{"formula": "La2MnSn", "sg": "R3m", "xc": "HSE06", "remark": "not the ground state", "softest optical mode frequency at q = 0 (negative if unstable) [cm⁻¹]": 81.12}
{"formula": "AsNi2", "sg": "No. 71", "xc": "PBEsol", "softest optical mode frequency at q = 0 (negative if unstable) [cm⁻¹]": 169.4, "λ_e-ph": 0.360, "mean free path of electrons at 300 K [nm]": 8.838}
{"formula": "AlSbTeZn", "sg": "No. 160", "case": "ε_[1-100] = -2%, uniaxial", "xc": "r2SCAN", "softest optical mode frequency at q = 0 (negative if unstable) [cm⁻¹]": 47.45, "mean high-frequency relative permittivity": 9.045, "directionally averaged long-wavelength refractive index": 3.007}
{"formula": "Pb7Si", "sg": "No. 160", "xc": "LDA", "softest optical mode frequency at q = 0 (negative if unstable) [cm⁻¹]": 17.72}